{"formula": "the reaction CHCCCHC* → CHCC* + CHC* on Si-terminated C49-TiSi2(021) (axes a < c < b)", "xc": "harmonic transition-state theory on RPBE//rev-vdW-DF2", "log10(k_rev/s⁻¹) at 300 °C, per site at unit coverages": 4.6}
{"formula": "amorphous ternary oxide containing indium and gallium in a mole ratio of 1 to 1", "case": "10 O atoms (those within 4 Å of the defect) at an O vacancy holding one H (charge +1; as H on metal; the missing O was bonded to 1 In and 2 Ga; nearest metals Ga at 1.7 Å, In at 2.2 Å, Ga at 2.8 Å, In at 3.4 Å and Ga at 3.6 Å)", "xc": "DFT-r2SCAN", "remark": "not checked against measurements; a learned potential made the glass; includes a lasting rearrangement of the glass; without the cell's charged background, about 0.2 eV higher per unit of positive charge", "average initial-state O 1s BE shift vs. the same atoms in the defect-free cell [eV]": 0.03}
{"formula": "cubic BN", "sg": "F-43m, no. 216", "case": "H_i–Si_B, energetically preferred configuration in each charge state", "xc": "DFT-HSE06", "remark": "the pair may not be bound; not checked against measurements", "defect relaxation volume in charge state +2 at E_F = E_VBM [Å3]": 11.5, "relaxation volume of the defect with charge +2, electron chemical potential at the CBM [Å3]": 12.6, "lowest (most negative or least positive) strain derivative of the formation energy among defect orientations, (001) biaxial tension, charge state +2, Fermi level at the valence band maximum [meV/%]": -474, "upper bound over defect orientations of the formation energy change per unit tensile biaxial strain in the (001) plane, charge +2, Fermi level at VBM [meV/%]": -424, "strain derivative of the defect formation energy for uniaxial stress along [110] (tensile strain positive), charge state +2, E_F at the VBM, minimum over defect orientations [meV/%]": -311, "maximum strain derivative of the defect formation energy over orientations, uniaxial tension along [110], charge state +2, Fermi level at the VBM [meV/%]": -164}
{"formula": "bare rutile SnO2(110)", "case": "ligand transfer O* + Hacac → O-H* + acac*, which hands acac to a top Sn atom (originally bonded to 5 O), 1.29 nm² cell", "xc": "HSE06-D3(BJ)//r²SCAN+rVV10", "remark": "not checked against measurements; sensitive to the slab's thickness", "E_ads of the reactant prior to reaction (more negative = stronger binding) [eV]": -2.09, "reaction energy ΔE_r from the isolated reactants to the product [eV]": -3.16}
{"formula": "Si(100)-(2×1), with one H on each dimer atom versus amorphous SiO2 with 4.1 OH per nm²", "case": "initial uptake of HfCl4 after the inhibitor trimethoxy(propyl)silane (100 Pa; a layer with a one-molecule gap in each cell wherever it stays), precursor at 10 Pa", "xc": "transition-state theory on r²SCAN+rVV10 (no better than guessing on published processes)", "remark": "this method missed its lab check on sticking probabilities; first steps on ideal surfaces, not a film's selectivity; one patch of a glass that a learned potential made; the limits are for a further step that takes 1 s or no time; the slab has a lower form; this approach missed its lab check on selectivity", "decadic logarithm of the rate of uptake on H-terminated Si normalised to that on SiO2 (lower bound, 150 °C)": -20.1, "decadic logarithm of the rate of uptake on H-terminated Si normalised to that on SiO2 (lower bound, 250 °C)": -17.1, "decadic logarithm of the rate of uptake on H-terminated Si normalised to that on SiO2 (lower bound, 350 °C)": -15.0, "upper bound on log10 of the ratio of the uptake rate on H-terminated Si to that on SiO2 at 150 °C": -13.7, "upper bound on log10 of the ratio of the uptake rate on H-terminated Si to that on SiO2 at 250 °C": -11.9, "upper bound on log10 of the ratio of the uptake rate on H-terminated Si to that on SiO2 at 350 °C": -10.7}
{"formula": "CHC(CH)O on the (10-15) surface of ruthenium", "xc": "optB88-vdW//rev-vdW-DF2", "remark": "the same calculation in rev-vdW-DF2 missed its lab check", "energy of formation from CH4(g), H2O(g) and H2(g) [eV]": 2.76}
{"formula": "tetragonal TaAs", "sg": "I41md, no. 109", "case": "self-supporting film (orientation (112), thickness 1.8 nm), 16-atomic-layer slab, asymmetrically terminated, topmost layer Ta", "xc": "DFT-r2SCAN", "remark": "this method missed its lab check on elements' work functions; magnetic here, unlike the bulk, perhaps spuriously", "work function Φ averaged over both faces [eV]": 4.18}
{"formula": "rupture of the Si–O linkage of SiF3-OSi(OH)3 (a molecular model of SiO2) on attack by HF together with H3PO4 in water", "case": "associative reaction path, 1 M etchant as a preformed complex, 3 added explicit waters", "xc": "LC-ωPBE-D3(BJ)/SMD//B3LYP-D4", "remark": "this method missed its lab check", "largest free energy barrier at 25 °C measured from the reactants or any preceding minimum [kJ mol⁻¹]": 35.5, "log₁₀(k_TST/s⁻¹) per bond (25 °C, [preassociated etchant] = 1 M)": 6.6}
{"formula": "zinc blende InP", "sg": "F-43m, no. 216", "case": "Cr_In center", "xc": "r²SCAN+rVV10", "r_min(Cr–P), charge state q = +1 [angstrom]": 2.34, "off-centre displacement of the Cr atom at charge +1 [angstrom]": 0.06, "r_min(Cr–P), charge state q = 0 [angstrom]": 2.37, "off-centre displacement of the Cr atom at charge 0 [angstrom]": 0.04, "r_min(Cr–P), charge state q = -1 [angstrom]": 2.39, "off-centre displacement of the Cr atom at charge -1 [angstrom]": 0.03}
{"formula": "clean (110) surface of RuAl", "case": "C atom (bonded to 3 H and N; one of 2 alike) of intact adsorbed HNMe2, at a coverage of 1.00/nm²", "xc": "RPBE ΔSCF on r²SCAN+rVV10 geometries", "remark": "its lab check passed, but had no case like this", "carbon 1s electron binding energy below the Fermi level after calibration against a single experimental peak [eV]": 285.81}
{"formula": "regular Zn-O bond near the a-HfO2/a-InGaZn4O7 interface", "case": "1.9 Å into the amorphous InGaZn4O7 from interface 2, total charge 0, reaction: Zn-O + H2O → Zn-OH + H-O", "xc": "RPBE", "remark": "one path at one site in one model; not checked against measurements", "ΔE‡ (forward) [eV]": 0.88, "activation energy of the reverse reaction [eV]": 0.32, "energy change of the reaction (products minus reactants) [eV]": 0.56}
{"formula": "Nd-doped rutile TiO2 with 2 Nd replacing Ti and 1 O vacancy per 16 formula units", "case": "space group P1, fully optimized lattice, most stable atomic arrangement found", "xc": "HSE06 on r²SCAN+rVV10 geometries", "remark": "not checked against measurements; the rutile cell is partly reconstructed; the rutile cell can't hold a distortion that may lower it; 4f levels left out", "calculated bandgap energy [eV]": 3.73}
{"formula": "a shorted capacitor of polar (Pca21) Hf0.5Zr0.5O2 (001) between O-ended RuO2(100) electrodes", "case": "8 cation planes thick, ordered alloy, rutile RuO2 strained to fit the film, abrupt single-domain model, polarization counted from cubic fluorite, polarized from bottom to top, with one O moved from the film's outermost layer into the electrode at the top interface, one per 79 Å², neutral cell", "xc": "LDA on r²SCAN+rVV10 geometries", "remark": "not checked against measurements; an energy is sensitive to spin; the moved atom left the layer that it was put in; the defect is spread over several sites; an unfinished lab check has two electrodes in the wrong order; the film became distorted at an interface", "O transfer energy from the film into the electrode [eV]": 4.34}
{"formula": "defect-free O site near the all-amorphous interface of SiO2 on InGaZnO4", "case": "2.2 Å into the amorphous InGaZnO4 from interface 2, total charge +1, reaction: O-H → H on another O, sought towards the channel's middle", "xc": "DFT-HSE06", "remark": "one path at one site in one model; the products have a lower arrangement; not checked against measurements", "activation energy of the reverse reaction [eV]": 0.49, "energy change of the reaction (products minus reactants) [eV]": 0.20}
{"formula": "the reaction cyclo[CH(O)CHCHCHCH]* → (Cp)* + O* on Ni(111)", "xc": "harmonic transition-state theory on r²SCAN+rVV10//rev-vdW-DF2", "remark": "the same calculation in rev-vdW-DF2 missed its lab check on barriers", "log10 of the rate constant of the forward reaction in s⁻¹ at 200 °C": 8.8, "log10 of the rate constant of the forward reaction in s⁻¹ at 300 °C": 9.6, "log10 of the rate constant of the forward reaction in s⁻¹ at 400 °C": 10.2, "log10(k_rev/s⁻¹) at 300 °C, per site at unit coverages": -0.6}
{"formula": "fluorite CoSi2(110) with 8.3 O atoms per nm², deposited at random and annealed", "case": "2-sample average, 120 Å² lateral cell", "xc": "DFT-r2SCAN", "remark": "the bare face reconstructs in this cell", "d_Co-O (mean, added atom–substrate bonds) [angstrom]": 2.12, "d_Si-O (mean, added atom–substrate bonds) [angstrom]": 1.67}
{"formula": "SiHBr adsorbed on Si-terminated TaSi2(10-12)", "xc": "rev-vdW-DF2", "remark": "the surface itself rearranges", "shortest Si(adsorbate)–Si(surface) bond length [angstrom]": 2.42, "shortest Si–Ta bond length between adsorbate and surface [angstrom]": 2.58, "shortest H–Ta bond length between adsorbate and surface [angstrom]": 1.97, "Si–H bond distance in the adsorbate [angstrom]": 1.62, "Si–Br bond distance in the adsorbate [angstrom]": 2.24}
{"formula": "magnesium-doped TiO2 anatase with interstitial hydrogen (1 Mg in place of Ti and 2 H_int in 16 formula units)", "case": "most stable configuration found, cell and ions fully relaxed, P1 symmetry, ideal anatase axes (a ≤ b), single-domain response at fixed strain, T = 0 K", "xc": "DFT-PBEsol", "remark": "the same calculation in r2SCAN+rVV10 missed its lab check", "b-axis relative permittivity between −1 and +1 MV/cm": 62.2, "induced polarisation along the b axis at 1 MV/cm, in the stiffer sense [μC cm⁻²]": 5.35, "b-axis energy storage density (ESD) at 1 MV/cm in the stiffer sense [J/cm³]": 2.61, "b-axis polarization induced by a 1 MV/cm field of the softer polarity [μC cm⁻²]": 5.49, "W_st (1 MV/cm, E ∥ b, softer sense) [J/cm³]": 2.69}
{"formula": "formation of SiHF2(OSiH3) and H2O from SiHF2(SiH3) and H2O2 in aqueous solution", "case": "non-ionized species at 1 mol·L⁻¹ in pure water, solvent not modeled explicitly", "xc": "ωB97M-V/SMD//B3LYP-D4", "remark": "checked against only a few measurements", "ΔG at 25 °C [kJ mol⁻¹]": -552.1, "electronic reaction energy [kJ mol⁻¹]": -567.7}
{"formula": "OH-terminated amorphous Ta2O5 (4.7 OH nm⁻²)", "case": "reaction Hf(NMe2)4 → Hf(NMe2)3* + NMe2* (Hf(NMe2)4 = tetrakis(dimethylamido)hafnium), 1.27 nm² of surface per supercell", "xc": "ωB97M-V//r²SCAN+rVV10", "remark": "r2SCAN+rVV10 missed its lab check on barriers; crowded by its periodic images; one patch of a glass that a learned potential made; the slab has a lower form", "reaction barrier from the adsorbed state [eV]": 0.30, "transition-state energy relative to the separated reactants [eV]": -2.00}
{"formula": "hydroxylated wurtzite ZnO(0001) (5.6 bridging OH/nm²)", "case": "surface O atom (bonded to H and Zn, and to In of the adsorbate; donating an H bond to O; 0.6 Å above the adsorbate-free surface's top heavy atom) beside the adsorbed product of the step O-InMe2* + H2O → O-InMe(OH)* + CH4 (earlier: InMe3 binds at O-H and loses Me as CH4), at a coverage of 0.92/nm²", "xc": "r²SCAN on r²SCAN+rVV10 geometries", "remark": "the slab has an unscreened polarization field; the product may have lower forms", "Bader charge on O in the ground state [e]": -1.33, "Bader atomic charge q(O) in the core-hole final state, hole charge counted [e]": -0.83}
{"formula": "an extra Ag atom in amorphous Ru70Ta30", "case": "relaxed from the largest voids, mean over sites", "xc": "RPBE on r²SCAN geometries", "remark": "the same calculation in r2SCAN missed its lab check; a learned potential made the glass; single hops understate the barrier to diffusion", "lowest hopping barrier (single jump) [eV]": 1.67}
{"formula": "the gas-phase reaction Mo(OiPr)5 → MoH(OiPr)4 + Me2CO", "xc": "transition-state theory on PBE0-D3(BJ)", "remark": "not checked against measurements; the saddle lies below the separated products", "log10 of the first-order rate coefficient at the high-pressure limit, in s⁻¹, at 200 °C": -4.9, "log10 of the first-order rate coefficient at the high-pressure limit, in s⁻¹, at 300 °C": -1.7, "log10 of the first-order rate coefficient at the high-pressure limit, in s⁻¹, at 400 °C": 0.5}
{"formula": "Zn–Rh pair (neutral atoms, isolated)", "case": "lowest state found, positive when the dipole vector (− to +) points toward Rh", "xc": "scalar-relativistic r²SCAN", "μ(R = 0.7 Å) [D]": 1.54, "μ(R = 0.8 Å) [D]": 1.68, "μ(R = 0.9 Å) [D]": 1.51, "μ(R = 1 Å) [D]": 1.16, "μ(R = 1.1 Å) [D]": 0.91, "μ(R = 1.2 Å) [D]": 1.18}
{"formula": "O dangling bond (backed by one Si) near the interface of SiO2 on Si0.5Ge0.5(001) strained to Si", "case": "distance from interface 1 into the amorphous SiO2: 5.5 Å", "xc": "HISS", "remark": "one site in one model; shallow levels aren't counted; a metastable neutral radical may be missing", "stable charge state for E_F from E_V to E_C in Si0.5Ge0.5 [e]": -1}
{"formula": "AlSb", "sg": "F-43m", "case": "Cr on Al's site", "xc": "DFT-HSE06", "remark": "spin-orbit coupling matters here, and is left out; less sure for a partly filled d or f shell; this method missed its lab check", "(0/−1) acceptor level above the valence band [eV]": 0.55, "(0/−1) acceptor level below the conduction band [eV]": 1.21, "(−1/−2) double acceptor level above the valence band [eV]": 1.37, "(−1/−2) double acceptor level below the conduction band [eV]": 0.39}
{"formula": "gas-phase ion-pair formation e⁻ + Ga(SMe)3 → Ga(SMe)2⁺ + SMe⁻ + e⁻", "xc": "ωB97M-V//ωB97X-D3(BJ)", "remark": "not checked against measurements", "thermochemical onset at 0 K [eV]": 8.24}
{"formula": "surface reaction Al(CH3)F2_ads → Al(CH3)F_ads + F_ads on NiAl(110), Al/Ni termination", "xc": "optB88-vdW//rev-vdW-DF2", "remark": "this method puts whole depositions too far uphill", "ΔE of reaction with adsorbates at infinite separation [eV]": 0.73}
{"formula": "4H-SiC", "case": "Ta_Si center, at a cubic (k) Si lattice site, total spin moment 1 μB in the 0 charge state and 2 μB in the -1 charge state", "xc": "HISS", "remark": "such values missed their lab check", "vertical photoionization energy for electron emission from charge state -1 [eV]": 0.57, "E_em for hole capture at q = -1 (vertical, if radiative) [eV]": 3.11}
{"formula": "Br⁺ fragment ion production via e⁻ + SeOBr → SeO + Br⁺ + 2e⁻ in the gas phase", "xc": "B2GP-PLYP-D3(BJ)//ωB97X-D3(BJ)", "remark": "not checked against measurements", "thermochemical onset at 0 K [eV]": 13.35}
{"formula": "surface reaction AlH(CH3)Cl_ads → Al(CH3)Cl_ads + H_ads on CoAl(110), Al/Co termination", "xc": "optB88-vdW//rev-vdW-DF2", "remark": "this method puts whole depositions too far uphill", "ΔE of reaction with adsorbates at infinite separation [eV]": -0.11}
{"formula": "Pca2₁ HfO2 with 12.5% Sc on cation sites and 6.25% F on anion sites", "case": "no applied stress, Hf28Sc4O60F4 quasirandom supercell (one configuration), homogeneous reversal via polar-spacer layer interchange", "xc": "DFT-r2SCAN", "remark": "not checked against measurements; another path to the same state is lower", "switching barrier E_b [meV per formula unit]": 89.4}